Simulation summary

crystal, system, theory, atomic spin population (Voronoi partitioning) [electrons]
α-quartz silica, "N_O–As_Si pair, charge +1, spin 1/2, about C1 symmetry, nucleus: Si with 3 O at 1.59 to 1.60 Å and 1 N at 1.76 Å, 1.76 Å from the atom with the most spin", PBEsol on HSE06 geometries, -0.002